Simulation summary

formula & case & functional & remark & segregation energy from the film's middle (negative if favorable) [eV per In] \\
\hline
7-cation-layer free-standing (0001) slab of hexagonal wurtzite GaN (P63mc) & 2×2 cell, with 3 × (OH⁻ added on the positive face and H⁺ added on the negative face), doped with 1 In for Ga per 35 Å² cell, dopants in the outermost cation layer at the polarization's positive face & r²SCAN+rVV10 & this method missed its lab check & -1.356 \\